MgLa2Sn9 in P4/mmm; r2SCAN+SOC; density of states within about 0.4 eV of the Fermi energy: 0.470 states/eV per atom
intermetallic TaNbV10 in C2/m; DFT-HSE06; density of states within about 0.4 eV of the Fermi energy: 1.152 states/eV per atom; enthalpy of mixing ΔH_mix from the Cmmm end members NbV5 and TaV5: 4.032 meV per atom